Calculated properties

A C atom (in C4H10AlO; bonded to H, O and 2 C) of reacted AlMe2(OiPr) (split into C4H10AlO (on O) and CH3 (on Si)) on a-SiO2 with OH coverage of 4.1 nm⁻² (surface concentration Γ = 0.69 nm⁻²) was studied in r2SCAN ΔSCF on r2SCAN+rVV10 geometries (remark: not checked against measurements; one small patch, and a learned potential made the glass; the surface is metastable, as it has a lower form; other products may be lower), where its C 1s XPS chemical shift vs. C bonded to H, O and 2 C in gaseous dimethylaluminium isopropoxide equals 0.24 eV, its initial-state part of the C 1s shift (relative to C bonded to H, O and 2 C in gaseous AlMe2(OiPr)) equals 0.83 eV and its final-state (screening) part of the C 1s shift (relative to C bonded to H, O and 2 C in gaseous AlMe2(OiPr)) equals -0.59 eV.